Computed values

compound  system  method  R(H-C) in the transition-state geometry, new bond [Å]  R(Ru-O) in the transition-state geometry, new bond [Å]  TS bond length of the O–H bond that is cleaved [Å]  TS bond length r(Ru–C), shortest of 5 bonds broken in the reaction [Å]  length of the longest of 5 scissile Ru–C bonds in the TS geometry [Å]  lower bound on the size of the imaginary frequency along the reaction coordinate at the TS [cm-1]
α-cristobalite SiO2(101) with 4.9 single silanols per nm²  reaction O-Ru(C5H5)(CO)2* + H2O → O-Ru(OH)(CO)2* + CpH (co-reactant's ligand exchange; following O-H* + RuCpEt(CO)2 → O-Ru(C5H5)(CO)2* + C2H6; the grafted Ru is bonded to one O of the surface), 1.63 nm² cell  r²SCAN+rVV10  1.29  2.07  1.32  2.27  3.18  986